Calculated properties

crystal, symmetry, theory, formation energy from the elements [eV atom⁻¹]
Au1 I4 K5, I4/mmm, PET-MAD-S 1.6+D3(BJ) (machine-learned potential), -1.57